First-principles data

DFT-r2SCAN gives Zr3AsN [Cmcm] a hyperbolic window width of 0.00 eV and an interband ε_2 averaged over 800–2500 nm of 37. DFT-r2SCAN gives orthorhombic Ca₃Cu₂Ga₃ [#63] a hyperbolic window width of 0.00 eV and an interband ε_2 averaged over 800–2500 nm of 41.